Simulation summary

m-hafnium oxide, Os replacing Hf, charge +1, spin 3/2, about C1 symmetry, nucleus: O with 3 Hf at 2.06 to 2.13 Å, 2.77 Å from the atom with the most spin by hybrid DFT (HSE06) → isotropic ¹⁷O hyperfine constant A_iso -4.38 MHz, ¹⁷O anisotropic HFCC A_aniso (A∥ = A_iso + 2A_aniso) -1.97 MHz, C_Q(¹⁷O) 1.77 MHz, EFG asymmetry parameter η 0.34, Voronoi atomic spin population ρ 0.034 electrons, s-orbital spin population in the atom's PAW sphere 0.002 electrons